{"formula": "MFM capacitor at 0 V (ferroelectric: Pca21 HfO2 (111), both electrodes: Pt (111))", "case": "monodomain ferroelectric 6 cation layers thick, fcc Pt strained to be commensurate with it, sharp interfaces, zero of polarization at cubic fluorite", "xc": "TASK on r2SCAN+rVV10 geometries", "remark": "the same calculation in HSE06 missed its lab check; an electrode reconstructed", "electron Schottky barrier height with polarization pointing away from the interface [eV]": 3.28, "electron SBH at the interface on the head side of the polarization vector [eV]": 3.40, "φ_Bp at the interface where P points from the electrode into the film [eV]": 2.55, "depth of the valence-band maximum below the electrode Fermi level (P toward the interface) [eV]": 2.43}
{"formula": "short-circuited SrIrO3/PbTiO3/SrIrO3 (001) capacitor with a tetragonal P4mm film and SrO-terminated electrodes", "case": "single-domain TiO2-terminated slab, 17 cation layers thick, cubic perovskite SrIrO3 constrained to the slab's in-plane lattice, abrupt contacts", "xc": "TASK on r2SCAN+rVV10 geometries", "remark": "the same calculation in HSE06 missed its lab check; carriers spilled into the film in r2SCAN+rVV10, so barriers and fields reflect a pinned band edge, not the interface", "electron Schottky barrier height with polarization pointing away from the interface [eV]": 1.71, "electron SBH at the interface on the head side of the polarization vector [eV]": 0.05, "φ_Bp at the interface where P points from the electrode into the film [eV]": 0.74, "depth of the valence-band maximum below the electrode Fermi level (P toward the interface) [eV]": 2.41}
{"formula": "a shorted capacitor of tetragonal (P4mm) KNbO3 (001) between Al(001) electrodes", "case": "17 cation planes thick, ending in NbO2, fcc Al strained to fit the film, abrupt single-domain model", "xc": "TASK on r2SCAN+rVV10 geometries", "remark": "the same calculation in HSE06 missed its lab check; sensitive to the k-mesh; carriers spilled into the film in r2SCAN+rVV10, so barriers and fields reflect a pinned band edge, not the interface", "electron Schottky barrier height with polarization pointing away from the interface [eV]": -0.33, "electron SBH at the interface on the head side of the polarization vector [eV]": -0.31, "φ_Bp at the interface where P points from the electrode into the film [eV]": 2.77, "depth of the valence-band maximum below the electrode Fermi level (P toward the interface) [eV]": 2.76}
{"formula": "a shorted capacitor of tetragonal (P4mm) BaTiO3 (001) between Co-ended CoAl(001) electrodes", "case": "16 cation planes thick, ending in TiO2 below and BaO above, CsCl-type CoAl strained to fit the film, abrupt single-domain model, polarized toward the top interface", "xc": "RPBE on r2SCAN+rVV10 geometries", "remark": "the same calculation in HSE06 missed its lab check; carriers spilled into the film in r2SCAN+rVV10, so barriers and fields reflect a pinned band edge, not the interface", "electron Schottky barrier height with polarization pointing away from the interface [eV]": 0.42, "electron SBH at the interface on the head side of the polarization vector [eV]": -0.20, "φ_Bp at the interface where P points from the electrode into the film [eV]": 1.47, "depth of the valence-band maximum below the electrode Fermi level (P toward the interface) [eV]": 2.09}
{"formula": "short-circuited Pt/BaTiO3/Pt heterostructure (tetragonal P4mm film, all layers (001)-oriented)", "case": "9 cation planes thick, ending in TiO2, fcc Pt strained to fit the film, abrupt single-domain model, polarity named as it started", "xc": "spin-polarized r2SCAN+rVV10 on geometries relaxed without spin", "remark": "the same calculation in HSE06 missed its lab check; the film is so thin that its interfaces distort its middle; the film lost most of its polarization as it relaxed; carriers spilled into the film in r2SCAN+rVV10, so barriers and fields reflect a pinned band edge, not the interface", "electron Schottky barrier height with polarization pointing away from the interface [eV]": 0.00, "electron SBH at the interface on the head side of the polarization vector [eV]": -0.06, "φ_Bp at the interface where P points from the electrode into the film [eV]": 2.18, "depth of the valence-band maximum below the electrode Fermi level (P toward the interface) [eV]": 2.23}
{"formula": "a shorted capacitor of tetragonal (P4mm) PbTiO3 (001) between Ir-ended IrAl(001) electrodes", "case": "16 cation planes thick, ending in TiO2 below and PbO above, CsCl-type IrAl strained to fit the film, abrupt single-domain model, polarized away from the top interface", "xc": "HSE06 band edges on the r2SCAN+rVV10 line-up", "remark": "this method missed its lab check; the electrode is strained by up to 8.3%; carriers spilled into the film in r2SCAN+rVV10, so barriers and fields reflect a pinned band edge, not the interface", "electron Schottky barrier height with polarization pointing away from the interface [eV]": 1.11, "electron SBH at the interface on the head side of the polarization vector [eV]": 0.23, "φ_Bp at the interface where P points from the electrode into the film [eV]": 1.79, "depth of the valence-band maximum below the electrode Fermi level (P toward the interface) [eV]": 2.67}
{"formula": "a shorted capacitor of tetragonal (P4mm) PbTiO3 (001) between V(001) electrodes", "case": "17 cation planes thick, ending in PbO, bcc V strained to fit the film, abrupt single-domain model", "xc": "LDA on r2SCAN+rVV10 geometries", "remark": "the same calculation in HSE06 missed its lab check; the electrode is strained by up to 7.9%; carriers spilled into the film in r2SCAN+rVV10, so barriers and fields reflect a pinned band edge, not the interface", "electron Schottky barrier height with polarization pointing away from the interface [eV]": 0.00, "electron SBH at the interface on the head side of the polarization vector [eV]": 0.03, "φ_Bp at the interface where P points from the electrode into the film [eV]": 1.66, "depth of the valence-band maximum below the electrode Fermi level (P toward the interface) [eV]": 1.64}
{"formula": "a shorted capacitor of tetragonal (P4mm) KNbO3 (001) between TiC(001) electrodes", "case": "17 cation planes thick, ending in NbO2, rock-salt TiC strained to fit the film, abrupt single-domain model", "xc": "HSE06 band edges on the r2SCAN+rVV10 line-up", "remark": "this method missed its lab check; the electrode is strained by up to 8.1%; sensitive to the k-mesh; carriers spilled into the film in r2SCAN+rVV10, so barriers and fields reflect a pinned band edge, not the interface", "electron Schottky barrier height with polarization pointing away from the interface [eV]": 0.11, "electron SBH at the interface on the head side of the polarization vector [eV]": -0.21, "φ_Bp at the interface where P points from the electrode into the film [eV]": 2.80, "depth of the valence-band maximum below the electrode Fermi level (P toward the interface) [eV]": 3.12}
{"formula": "a shorted capacitor of tetragonal (P4mm) BaTiO3 (001) between VN(001) electrodes", "case": "17 cation planes thick, ending in BaO, rock-salt VN strained to fit the film, abrupt single-domain model", "xc": "r2SCAN+rVV10", "remark": "the same calculation in HSE06 missed its lab check; carriers spilled into the film in r2SCAN+rVV10, so barriers and fields reflect a pinned band edge, not the interface", "electron Schottky barrier height with polarization pointing away from the interface [eV]": -0.42, "electron SBH at the interface on the head side of the polarization vector [eV]": 0.05, "φ_Bp at the interface where P points from the electrode into the film [eV]": 2.65, "depth of the valence-band maximum below the electrode Fermi level (P toward the interface) [eV]": 2.18}
{"formula": "MFM capacitor at 0 V (ferroelectric: Pca21 HfO2 (111), both electrodes: Rh (111))", "case": "monodomain ferroelectric 6 cation layers thick, fcc Rh strained to be commensurate with it, sharp interfaces, zero of polarization at cubic fluorite", "xc": "PBEsol on r2SCAN+rVV10 geometries", "remark": "the same calculation in HSE06 missed its lab check", "electron Schottky barrier height with polarization pointing away from the interface [eV]": 2.05, "electron SBH at the interface on the head side of the polarization vector [eV]": 2.16, "φ_Bp at the interface where P points from the electrode into the film [eV]": 2.31, "depth of the valence-band maximum below the electrode Fermi level (P toward the interface) [eV]": 2.20}
{"formula": "wurtzite AlN(0001) slab between two NiSi2(110) contacts held at equal potential", "case": "t = 8 cation planes, NiSi2 (C1, fluorite) strained to film, abrupt, single-domain", "xc": "PBEsol on r2SCAN+rVV10 geometries", "remark": "the same calculation in HSE06 missed its lab check; an electrode reconstructed", "electron Schottky barrier height with polarization pointing away from the interface [eV]": 1.46, "electron SBH at the interface on the head side of the polarization vector [eV]": 2.05, "φ_Bp at the interface where P points from the electrode into the film [eV]": 2.77, "depth of the valence-band maximum below the electrode Fermi level (P toward the interface) [eV]": 2.18}
{"formula": "wurtzite-type Al0.67Sc0.33N(0001) capacitor with Rh-terminated RhAl(001) electrodes at zero bias", "case": "thickness 8 cation layers, zigzag-chain ordering of the minority cation, RhAl in the CsCl structure strained to the film's in-plane lattice, single domain, abrupt interfaces", "xc": "TASK on r2SCAN+rVV10 geometries", "remark": "the same calculation in HSE06 missed its lab check; the electrode is strained by up to 5.3%", "electron Schottky barrier height with polarization pointing away from the interface [eV]": 2.31, "electron SBH at the interface on the head side of the polarization vector [eV]": 1.29, "φ_Bp at the interface where P points from the electrode into the film [eV]": 1.39, "depth of the valence-band maximum below the electrode Fermi level (P toward the interface) [eV]": 2.41}
{"formula": "short-circuited V/BaTiO3/V heterostructure (tetragonal P4mm film, all layers (001)-oriented)", "case": "16 cation planes thick, ending in TiO2 below and BaO above, bcc V strained to fit the film, abrupt single-domain model, polarized away from the top interface, reached by spontaneous reversal from the opposite polarity", "xc": "PBEsol with a finer k-mesh on r2SCAN+rVV10 geometries", "remark": "the same calculation in HSE06 missed its lab check; the electrode is strained by up to 5.9%; carriers spilled into the film in r2SCAN+rVV10, so barriers and fields reflect a pinned band edge, not the interface", "electron Schottky barrier height with polarization pointing away from the interface [eV]": -0.44, "electron SBH at the interface on the head side of the polarization vector [eV]": 0.02, "φ_Bp at the interface where P points from the electrode into the film [eV]": 2.27, "depth of the valence-band maximum below the electrode Fermi level (P toward the interface) [eV]": 1.81}
{"formula": "ferroelectric Pca2_1 Hf0.5Zr0.5O2(001) film sandwiched between Ir(110) electrodes under short-circuit conditions", "case": "ferroelectric: ordered alloy, 8 cation layers, single domain, electrodes: FCC Ir strained to the ferroelectric, interfaces: abrupt, polarization reference: cubic fluorite", "xc": "PBEsol with a finer k-mesh on r2SCAN+rVV10 geometries", "remark": "the same calculation in HSE06 missed its lab check", "electron Schottky barrier height with polarization pointing away from the interface [eV]": 1.97, "electron SBH at the interface on the head side of the polarization vector [eV]": 2.06, "φ_Bp at the interface where P points from the electrode into the film [eV]": 2.07, "depth of the valence-band maximum below the electrode Fermi level (P toward the interface) [eV]": 1.98}
{"formula": "orthorhombic (Pca2_1) Hf0.5Zr0.5O2(001) ferroelectric capacitor with Ti-terminated TiB2(0001) electrodes at zero bias", "case": "film thickness 8 cation planes, chemically ordered alloy, AlB2-structured TiB2 strained in-plane to match the film, atomically sharp interfaces, single-domain state, P measured from cubic fluorite", "xc": "LDA on r2SCAN+rVV10 geometries", "remark": "the same calculation in HSE06 missed its lab check; a band edge is near the Fermi level in r2SCAN+rVV10, so carriers may spill into the film", "electron Schottky barrier height with polarization pointing away from the interface [eV]": 0.64, "electron SBH at the interface on the head side of the polarization vector [eV]": 0.21, "φ_Bp at the interface where P points from the electrode into the film [eV]": 3.33, "depth of the valence-band maximum below the electrode Fermi level (P toward the interface) [eV]": 3.76}
{"formula": "short-circuited Pd/KNbO3/Pd heterostructure (tetragonal P4mm film, all layers (001)-oriented)", "case": "17 cation planes thick, ending in KO, fcc Pd strained to fit the film, abrupt single-domain model", "xc": "LDA on r2SCAN+rVV10 geometries", "remark": "the same calculation in HSE06 missed its lab check; a band edge may be pinned at the Fermi level", "electron Schottky barrier height with polarization pointing away from the interface [eV]": 1.22, "electron SBH at the interface on the head side of the polarization vector [eV]": 0.54, "φ_Bp at the interface where P points from the electrode into the film [eV]": 0.30, "depth of the valence-band maximum below the electrode Fermi level (P toward the interface) [eV]": 0.98}